First-principles data

short-circuited thin-film capacitor of (001)-oriented P4mm BaTiO<sub>3</sub> contacted by the RuO<sub>2</sub> planes of two SrRuO<sub>3</sub>(001) electrodes, film: 17 cation layers, termination: BaO, biaxial strain: -2%, electrodes: SrRuO<sub>3</sub> (cubic perovskite) strained to the film, model: abrupt single-domain by r2SCAN+rVV10 (remark: not checked against measurements; carriers spilled into the film in r2SCAN+rVV10, so barriers and fields reflect a pinned band edge, not the interface) -> out-of-plane zero-field polarization of the structure in the film's middle 35.1 μC/cm²